Simulation summary

Compound	Space group	Method	Result
VIr3	Pmmn	DFT-r2SCAN	mass per unit volume 18.88 g/cm^3; average nearest-neighbour interatomic distance 2.662 Å; unit-cell parameter a 4.317 Å; lattice parameter b 5.431 Å; unit-cell parameter c 4.710 Å; minimum nearest-neighbour distance for Ir 2.661 Å
LiGaSiSe4	I-4	DFT-r2SCAN	mass per unit volume 4.014 g/cm^3; average nearest-neighbour interatomic distance 2.343 Å; unit-cell parameter a 5.960 Å; unit-cell parameter c 9.800 Å; mean distance d_avg of the 4 nearest atoms from the Li site 2.574 Å
Ge3SeTe2	C2/c	DFT-r2SCAN	mass per unit volume 6.071 g/cm^3; average nearest-neighbour interatomic distance 2.864 Å; unit-cell parameter a 7.153 Å; lattice parameter b 12.48 Å; unit-cell parameter c 7.178 Å; β (conventional cell) 109.5 degrees
Mg2Cu3Zn3	Amm2	DFT-r2SCAN	mass per unit volume 6.331 g/cm^3; average nearest-neighbour interatomic distance 2.575 Å; unit-cell parameter a 2.756 Å; lattice parameter b 11.94 Å; unit-cell parameter c 6.943 Å; mean distance d_avg of the 12 nearest atoms from the Cu site 2.698 Å